| compound | system | theory | remark | result |
|---|---|---|---|---|
| Ge(001)(2×1)-H | band of the twist of GeH2 bonded to two Ge (mixed with the wag of GeH2 bonded to two Ge; 2 modes per cell) at the reacting site before the step H* + H* → H2(g) (with both atoms from the first of two neighbouring top atoms that aren't dimerised (GeH-H and GeH-H); each site atom also has an outer H), supercell cross-section 2.6 nm² | rev-vdW-DF2 | - | harmonic freq. (intensity-weighted avg.) 533 1/cm |
| the reaction BH2N(C(CH3)(NCH3))(CH3)* → BHN(C(CH3)(NCH3))(CH3)* + H* on Ru(10-15) | - | optB88-vdW//rev-vdW-DF2 | not checked against measurements; a bond is so stretched that an adsorbate may be little more than its pieces | ΔE$_{r}$ (each adsorbed species calculated separately) -0.29 eV |
| amorphous-phase HfO$_{2}$, θ(F) = 6.7 nm⁻² | reaction Hf(NMe2)* + F* + HNMe2(g) → Hf(NMe2)2* + HF(g) at a top Hf atom (originally bonded to 5 F and 1 O), 1.19 nm^2 surface supercell | rev-vdW-DF2//r2SCAN+rVV10 | not checked against measurements; one patch of a glass that a learned potential made; the surface is metastable, as it has a lower form | reaction energy ΔE for taking up the ligand 0.73 eV |
| HfF$_{4}$ on Mo(110) with one threefold-hollow O per two surface Mo atoms in a (2×1) arrangement | molecular adsorbate, areal density 0.89 nm⁻² | r2SCAN+rVV10 | not checked against measurements | E$_{slab}$+ads − E$_{slab}$ − E$_{ads}$,free -1.94 eV |
| gaseous MoCl(PMe3)2 | name: chlorobis(trimethylphosphine)molybdenum | binary-encounter-Bethe (BEB) theory on Hartree-Fock orbitals with an ωB97M-V threshold | not checked against measurements; Hartree-Fock's electronic state may differ from DFT's | total ionization cross section at an incident electron energy of 50 eV 32.5 Å²; total ionization cross section at an incident electron energy of 70 eV 33.8 Å²; total ionization cross section at an incident electron energy of 100 eV 32.4 Å²; total ionization cross section at an incident electron energy of 200 eV 25.1 Å²; total ionization cross section at an incident electron energy of 500 eV 14.4 Å²; total ionization cross section at an incident electron energy of 1000 eV 8.69 Å² |
| HfCl$_{4}$ on 4H-polytype SiC(0001) whose top Si atoms each carry one OH | molecular adsorbate, areal density 1.02 nm⁻² | RPBE-D3//r2SCAN+rVV10 | not checked against measurements; an idealized termination | E$_{slab}$+ads − E$_{slab}$ − E$_{ads}$,free -0.41 eV |
| gaseous Zr(NEtMe)4 | name: tetrakis(ethylmethylamido)zirconium (TEMAZ) | ωB97X-D3(BJ) | - | zero-point vibrational energy 12.036 eV |
| (OH + H)/Si(100)-(2×1) (one pair per dimer, all OH on one side of the row) | C atom (in C5H8O2; bonded to 2 C and O) of reacted acetylacetone (enol) (inserted into a surface Si-Si bond), adsorbed at a surface density of 0.85 × 10¹⁴ per cm² | r2SCAN ΔSCF on r2SCAN+rVV10 geometries | not checked against measurements; other products may be lower | ΔE$_{b}$(C 1s) relative to the C site in an isolated Hacac molecule bonded to O and 2 C (non-H neighbors at 1.31, 1.38 and 1.49 Å) -2.23 eV; initial-state part of the C 1s shift (relative to C bonded to O and 2 C in gaseous Hacac, 1.31, 1.38 and 1.49 Å from its heavy neighbours) -0.56 eV; final-state (screening) part of the C 1s shift (relative to C bonded to O and 2 C in gaseous Hacac, 1.31, 1.38 and 1.49 Å from its heavy neighbours) -1.67 eV |
| 4H-SiC(0001)/Al$_{2}$O$_{3}$ interface structure | Al atom (bonded to 3 O at 1.81 to 1.85 Å and 1 C at 2.02 Å; 1.3 Å into the amorphous Al2O3 from the interface at the C face (000-1) of 4H-SiC) in a stack | r2SCAN ΔSCF on HSE06 geometries | atoms' shifts narrowly missed their lab check; one small model of the interface; the frozen core made Al's shifts 12% off in test molecules | Al 2p binding energy shift relative to the average inside the amorphous Al$_{2}$O$_{3}$ -0.24 eV |
| HfO$_{2}$, tetragonal, S.G. P42/nmc, cation sites 3.12% Al and 3.12% V | cell and ions relaxed to zero stress, single Hf$_{30}$AlVO$_{64}$ SQS cell | r2SCAN+rVV10 | not checked against measurements; the tetragonal cell is distorted, and is tetragonal only on average | min(a$_{pc}$, b$_{pc}$, c$_{pc}$) 5.042 Å; length of the middle pseudocubic axis 5.043 Å; longest pseudocubic lattice constant 5.180 Å |
| short-circuited metal-ferroelectric-metal capacitor of P4mm PbTiO$_{3}$(001) with RuO$_{2}$-terminated SrRuO$_{3}$(001) as the metal | 25 cation planes thick, ending in PbO, cubic perovskite SrRuO3 strained to fit the film, abrupt single-domain model, planes counted from the interface that the polarization points away from | r2SCAN+rVV10 | not checked against measurements | mean QTAIM charge of the cations in cation plane 7 1.43 e; mean QTAIM charge of the cations in cation plane 8 2.30 e; mean QTAIM charge of the cations in cation plane 9 1.43 e; mean QTAIM charge of the cations in cation plane 10 2.30 e; mean QTAIM charge of the cations in cation plane 11 1.43 e; mean QTAIM charge of the cations in cation plane 12 2.30 e |
| missing O atom near the interface of amorphous HfO$_{2}$ with amorphous SiO$_{2}$, atomistic model 2 | 1.2 Å into the amorphous SiO2 from interface 1, total charge 0, reaction: Si-Si + a free H atom → Si• + H-Si, or a bridge of H | LC-ωPBE | one path at one site in one model; not checked against measurements | energy of the initial state relative to the neutral site alone and a free H atom 0.02 eV; energy of the transition state relative to the neutral site alone and a free H atom 0.14 eV; energy of the final state relative to the neutral site alone and a free H atom -0.51 eV |
| Cl loss from Si$_{2}$Cl$_{6}$* to give SiCl$_{2}$SiCl$_{3}$* and Cl* on the Si-terminated (112) facet of tetragonal-phase MoSi$_{2}$ already carrying 9.7 O adatoms per nm² | cell cross-section 1.24 nm^2 | harmonic transition-state theory on r2SCAN+rVV10//rev-vdW-DF2 | the same calculation in rev-vdW-DF2 missed its lab check on clean surfaces' barriers; the layer has a lower arrangement that the search missed; the surface itself rearranges; counts from the reactant's rearranged layer; the search may have missed a lower arrangement of the layer; may include a further rebuilding of the surface; the barrier may be too low, as DFT didn't follow the whole path | common logarithm of the reaction probability per surface collision from the gas phase at 300 °C, layer blocking not included -8.7 |
| B-substituted wurtzite GaN (16.7% cation-site substitution) | stress-free, single Ga$_{40}$B$_{8}$N$_{48}$ special quasirandom structure, lowest-barrier path found without constraints for polarization reversal in 48 formula units | r2SCAN+rVV10 | not checked against measurements | switching barrier E$_{b}$ 112.1 meV per formula unit |
| the reaction Hf(HBr)(NH2)Br* → Hf(NH2)Br* + HBr* on Hf/N-terminated HfN(100) | - | harmonic transition-state theory on optB88-vdW//rev-vdW-DF2 | the same calculation in rev-vdW-DF2 missed its lab check on barriers; the program warned about an electronic state; freeing the products takes more than this barrier; only an estimate, as no saddle converged; a reactant or product has no intact minimum | base-10 logarithm of the forward reaction rate constant in s⁻¹ at 200 °C 11.4; base-10 logarithm of the forward reaction rate constant in s⁻¹ at 300 °C 11.6; base-10 logarithm of the forward reaction rate constant in s⁻¹ at 400 °C 11.8 |
| gaseous CrO2F | name: fluorodioxochromium | binary-encounter-Bethe (BEB) theory on Hartree-Fock orbitals with an ωB97M-V threshold | not checked against measurements; its ionization threshold is unsure; Hartree-Fock's electronic state may differ from DFT's | Maxwell-averaged electron ionisation rate coefficient ⟨σv⟩ at T$_{e}$ = 2 eV 2.1e-17 m³/s; Maxwell-averaged electron ionisation rate coefficient ⟨σv⟩ at T$_{e}$ = 3 eV 3e-16 m³/s; Maxwell-averaged electron ionisation rate coefficient ⟨σv⟩ at T$_{e}$ = 5 eV 3.2e-15 m³/s; Maxwell-averaged electron ionisation rate coefficient ⟨σv⟩ at T$_{e}$ = 10 eV 2.5e-14 m³/s |